| formula | symmetry | method | remark | result |
|---|---|---|---|---|
| Sn2SiGe2 | Imm2 | r²SCAN | - | mean interatomic distance between germanium and its 4 nearest neighbouring atoms 2.573 Å |
| ordered Zn2Sn0.5Ge0.5O4 | C2/m, No. 12 | HSE | - | mean interatomic distance between germanium and its 4 nearest neighbouring atoms 1.772 Å; mean interatomic distance between tin and its 4 nearest neighbouring atoms 1.957 Å |
| ordered MgMnSi0.5Ge0.5 | Imma, No. 74 | r²SCAN | not the ground state | mean interatomic distance between germanium and its 4 nearest neighbouring atoms 2.550 Å |
| Sn4Si5Ge | Imm2 | r²SCAN | - | mean interatomic distance between germanium and its 4 nearest neighbouring atoms 2.542 Å |
| ordered Si0.75Ge0.25O2 | P1, No. 1 | HSE | - | mean interatomic distance between germanium and its 4 nearest neighbouring atoms 1.727 Å |
| GeS2 (germanium(IV) sulfide) | P2_1/c, No. 14 | r2SCAN+D3(BJ) | - | mean interatomic distance between germanium and its 4 nearest neighbouring atoms 2.226 Å |
| Zn2SiGePAs3 | P1 | r²SCAN | - | mean interatomic distance between germanium and its 4 nearest neighbouring atoms 2.413 Å |
| Ag2GeS3 | Cc | HSE | - | mean interatomic distance between germanium and its 4 nearest neighbouring atoms 2.247 Å |